Simulation summary

crystal  case  method  remark  nuclear quadrupole coupling constant C_Q of ⁶⁷Zn [MHz]  η (EFG)
amorphous InGaZnO4 of low density (5.53 g/cm³)  Zn atom (with a share of the trapped electrons; neighbours O at 1.94, 2.04 and 2.42 Å; nearest metal Ga at 2.49 Å; 1.68 Å from the defect) at an O vacancy (charge 0; the missing O was bonded to 1 Ga and 2 Zn; nearest metals Zn at 1.7 Å, Ga at 1.9 Å, Zn at 2.5 Å, Zn at 3.3 Å and Ga at 3.8 Å)  HSE06 on r²SCAN geometries  such values missed their lab check; a learned potential made the glass; it may ionize in a larger cell  43.4  0.36